Computed values

tetragonal Sn<sub>2</sub>GeSiO<sub>8</sub> (space group I-4) / DFT (PBE) / theoretical band gap: 1.68 eV